DFT results

ScGeSbTe₄ [#160] (+1.5% (0001) biaxial strain) was studied in r²SCAN+SOC, where its density of states within about 0.2 eV of the Fermi level equals 0.050 states/eV per atom.
In₂GeCl₂Br₂ [#71] was studied in SCAN+rVV10 (remark: doubtful), where its mean electron mass equals 0.56 m_e.